formula, case, theory, remark, desorption energy of the gaseous product [eV]
noncrystalline SiO2 surface with 4.1 OH per 100 Å², "etch step (*O)SiF3 + PF5(g) → *OPF4 + SiF4(g) (PF5 breaking the last Si-O back bond; once the site has reacted with 2 HF), at the Si atom initially coordinated to three F at 1.56, 1.57 and 1.57 Å and one O at 1.60 Å, breaking the 1.60 Å bond, 1.45 nm² supercell", RPBE//r2SCAN+rVV10, "not checked against measurements; a better way to the gas may need less; one patch of a glass that a learned potential made; one site of one small amorphous model; the surface is metastable, as it has a lower form", -0.58